Within r²SCAN+rVV10 on rescaled r²SCAN geometries, He trapped at a vacancy of Si in pentatitanium trisilicide (space group P6_3/mcm) (He coordinated by 2 Ti) (remark: not checked against measurements) is found to have a binding energy of interstitial He to the vacancy (positive if they attract, without zero-point energy) of 0.96 eV and a binding energy of interstitial He to the vacancy (positive if they attract, with zero-point energy from r2SCAN) of 0.96 eV.

He trapped at a vacancy of Si in zirconium disilicide (space group Cmcm) (minimum-energy Si position, He coordination: 4 Zr + 6 Si) was studied in RPBE on rescaled r²SCAN geometries (remark: not checked against measurements), where its binding energy of interstitial He to the vacancy (positive if they attract, without zero-point energy) equals 1.72 eV and its binding energy of interstitial He to the vacancy (positive if they attract, with zero-point energy from r2SCAN) equals 1.78 eV.